Computed values

Q: What does harmonic transition-state theory on optB88-vdW//rev-vdW-DF2 give for the reaction H2* → 2 H* on Mo(110) precovered with 2.3 PhEt per nm² (1.75 nm² cell, PhEt: ethylbenzene) (remark: the same calculation in rev-vdW-DF2 missed its lab check on clean surfaces' barriers; any barrier to entering the layer is left out)?
A: The log10 of the reaction probability per collision from the gas (300 °C, if the layer doesn't block it) is 0.0.